Calculations on Ba₃W₂O₉ (space group R3̄m) with DD-r2SCANH with spin-orbit coupling yield a computed band gap of 4.9 eV.